In$_2$LuSi in No. 123 by DFT-PBEsol (remark: doubtful) => density of states within about 0.2 eV of the Fermi level 0.374 states/eV per atom
TaC in P3m1 by DFT (LDA) => density of states within about 0.2 eV of the Fermi level 0.698 states/eV per atom